| crystal | symmetry | functional | average hole effective mass (G0W0) [m_e] |
|---|---|---|---|
| Ra₄Hf₃TiO₁₂ | #123 | G₀W₀@r2SCAN, with spin-orbit coupling where it matters, averaged at 300 K, over all directions | 2.06 |